First-principles data

- KSn2(PO4)3 (R-3c): r²SCAN energy of formation -2.3 eV per atom